Calculated properties

Crystal & Symmetry & Case & Method & Remark & Result \\
\hline
trigonal Cs$_{2}$PtC$_{2}$(11$\bar{2}$0) surface & P$\bar{3}$m1, #164 & slab thickness = 11.2 Å & DFT (r2SCAN) & - & ionization energy 1.9 eV \\
Bi$_{4}$SeTe$_{5}$ & - & neutral Te vacancy (V$_{Te}$) (site 1 of 3) in a sheet, supercell of 20 atoms & DFT (PBEsol) & doubtful & electron affinity 4.4 eV \\